Simulation summary

compound	symmetry	functional	remark	ΔE_f [eV/atom]
AlBNSb	R3m, #160	LDA	doubtful: it includes the strain energy of another functional's geometry	-0.35
InGaSb2	Cm	PBEsol+D3(BJ)	doubtful: it includes the strain energy of another functional's geometry	-0.01
SrBiO2I	Cmcm, #63	PBE+D3(BJ)	doubtful: it includes the strain energy of another functional's geometry	-2.01
CdIn2Se4	P-42m, #111	PBEsol	-	-0.53
RbKSn8P6O24	R3	r²SCAN	-	-2.13
ScNbSi	Fmmm, #69	LAK	doubtful: it includes the strain energy of another functional's geometry	-0.65
AuAg9InBi	Amm2, #38	rSCAN	doubtful: it includes the strain energy of another functional's geometry	0.01
Al4P3Sb	R3m, #160	PET-OMAD-S (machine-learned potential)	-	-0.41